{"compound": "amorphous MoCuZr (atomic ratio Mo:Cu:Zr = 58:23:19)", "method": "DFT-r2SCAN", "remark": "a learned potential made the glass; this method failed its lab check", "total thermal conductivity κ_tot at T = 300 K [W/(m·K)]": 6.31, "thermal conductivity (electronic, 300 K) [W/(m·K)]": 5.58, "κ_ph at 300 K [W/(m·K)]": 0.73}
{"compound": "amorphous Zr62Cu38", "method": "DFT-r2SCAN", "remark": "a learned potential made the glass; this method failed its lab check", "total thermal conductivity κ_tot at T = 300 K [W/(m·K)]": 5.15, "thermal conductivity (electronic, 300 K) [W/(m·K)]": 4.51, "κ_ph at 300 K [W/(m·K)]": 0.64}